Computed values

formula	space group	case	functional	result
La2Rh3CuGa4	P-4m2	Sn substituting for Ga (site 2 of 3), 1 in 16	HSE06	density of states within about 0.4 eV of the Fermi energy 0.552 states/eV per atom
(110) AlCo$_{2}$Ru surface	Fm$\bar{3}$m, cubic	film 4.1 angstroms in thickness	PBEsol	surface formation energy 2.3 J m-2
BeSe$_{3}$Te$_{2}$Zn$_{4}$	Imm2, orthorhombic	gallium substituting for zinc (GaZn) (site 2 of 4), substituted fraction x = 1/12	HSE06	calculated largest E$_{g}$ near the Fermi energy 1.529 eV; calculated energy gap between occupied and unoccupied states 0.000 eV
Ac$_{3}$La	Pm$\bar{3}$m, cubic	-	PBEsol	atomic volume 40 Å3/atom